Calculated properties

With HSE06 on r²SCAN geometries, we obtain for the vacancy-type Frank partial dislocation in As1 B1 in F$\bar{4}$3m (partial with b = 1/3⟨111⟩ bounding a (111) stacking fault, ξ ∥ ⟨110⟩, lowest-energy core of those found, dipole supercell with cores 14 Å apart) (remark: not checked against measurements; a split core, whose energy depends on the cell) a total energy per unit length of dislocation line, E$_{core}$ + E$_{el}$ + E$_{SF}$, As/B core average of 1.582 eV/Å. With dielectric-dependent r²SCAN hybrid on r²SCAN geometries, we obtain for 30° Shockley partials in B1 P1 in F$\bar{4}$3m (Burgers vector 1/6⟨112⟩, line along ⟨110⟩, glide plane (111), core structure: shuffle set, without the glide set's core column, dipole array with cores 15 Å apart) (remark: not checked against measurements) a total energy per unit length of dislocation line, E$_{core}$ + E$_{el}$ + E$_{SF}$, B/P core average of 1.564 eV/Å.